DFT results

DFT-r2SCAN run on monoclinic HfO2 (space group P21/c, monoclinic), Co interstitial defect (Co(i)), total spin moment of 1 μB in the +2 charge state and 2 μB in the +1 charge state (remark: this method missed its lab check) finished: transition level ε(2+/+) measured from the VBM = 2.35 eV, transition level ε(2+/+) measured down from the CBM = 2.24 eV
r2SCAN with HSE06 band edges run on α-AlF3 (space group R-3c), Cl on F's site (remark: the host's gap may be too narrow) finished: transition level ε(+/0) measured from the VBM = 2.44 eV, transition level ε(+/0) measured down from the CBM = 8.07 eV